orthorhombic Ta₂Al₃Sn (space group Fmmm) by r2SCAN-L (remark: doubtful: the cell and its end members may not have kept one structure) → formation energy referenced to the I4/mcm phases of TaSn₂ and TaAl₂ -9.659 meV per atom